{"compound": "gaseous Fe(CO)2", "system": "name: dicarbonyliron", "method": "CCSD(T)//ωB97X-D3(BJ)", "remark": "not checked against measurements; spin-contaminated; a ground state's spin is unsure", "adiabatic electron affinity (EA_a) [eV]": 0.84}
{"compound": "gaseous AlMe2(py)", "system": "name: dimethyl(pyridine)aluminium", "method": "ωB97M-V//ωB97X-D3(BJ)", "remark": "not checked against measurements; a ground state's spin is unsure; spin-contaminated", "adiabatic electron affinity (EA_a) [eV]": 0.23}
{"compound": "gaseous Ir(acac)", "system": "name: (acetylacetonato)iridium", "method": "ωB97M-V//ωB97X-D3(BJ)", "remark": "not checked against measurements; a ground state's spin is unsure", "adiabatic electron affinity (EA_a) [eV]": 0.72}
{"compound": "gaseous InMeF(dmp)", "system": "name: (3-dimethylaminopropyl)fluoro(methyl)indium", "method": "PBE0-D3(BJ)//ωB97X-D3(BJ)", "remark": "not checked against measurements; the ion is at best metastable; a dipole-bound anion wouldn't show in this basis", "adiabatic electron affinity (rearranged anion) [eV]": -0.10}
{"compound": "gaseous GeMe2(NEt2)", "system": "name: (diethylamido)dimethylgermanium", "method": "ωB97M-V//ωB97X-D3(BJ)", "remark": "not checked against measurements", "adiabatic electron affinity (EA_a) [eV]": 1.34}
{"compound": "gaseous Ru(MeCp)(dmpd)", "system": "name: (2,4-dimethylpentadienyl)(methylcyclopentadienyl)ruthenium", "method": "PBE0-D3(BJ)//ωB97X-D3(BJ)", "remark": "not checked against measurements; the ion is at best metastable", "adiabatic electron affinity (rearranged anion) [eV]": -0.54, "vertical detachment energy of the rearranged anion [eV]": 1.11}
{"compound": "gaseous CFCl", "system": "name: chlorofluoromethylene", "method": "PBE0-D3(BJ)//ωB97X-D3(BJ)", "remark": "this method's mean absolute error is over its lab check's limit", "adiabatic electron affinity (EA_a) [eV]": 1.15}
{"compound": "gaseous WCl4(NCMe)", "system": "name: (acetonitrile)tetrachlorotungsten", "method": "ωB97M-V//ωB97X-D3(BJ)", "remark": "not checked against measurements", "adiabatic electron affinity (EA_a) [eV]": 1.91}
{"compound": "gaseous InMe(NH3)", "system": "name: ammine(methyl)indium", "method": "PBE0-D3(BJ)//ωB97X-D3(BJ)", "remark": "not checked against measurements; the ion is at best metastable; a dipole-bound anion wouldn't show in this basis", "adiabatic electron affinity (anion is a weakly bound complex of fragments) [eV]": 0.03}
{"compound": "gaseous AuF2", "system": "name: gold difluoride", "method": "PBE0-D3(BJ)//ωB97X-D3(BJ)", "remark": "not checked against measurements; includes a large, rough spin-orbit shift", "adiabatic electron affinity (EA_a) [eV]": 4.06}
{"compound": "gaseous MnS", "system": "name: manganese monosulfide", "method": "PBE0-D3(BJ)//ωB97X-D3(BJ)", "remark": "not checked against measurements; a ground state's spin is unsure", "adiabatic electron affinity (EA_a) [eV]": 1.77, "vertical electron detachment energy of the anion [eV]": 1.85}
{"compound": "gaseous CH2FCH2F", "system": "name: 1,2-difluoroethane", "method": "r2SCAN-D4//ωB97X-D3(BJ)", "remark": "not checked against measurements; the ion is at best metastable; a dipole-bound anion wouldn't show in this basis", "adiabatic electron affinity (anion is a weakly bound complex of fragments) [eV]": -0.53}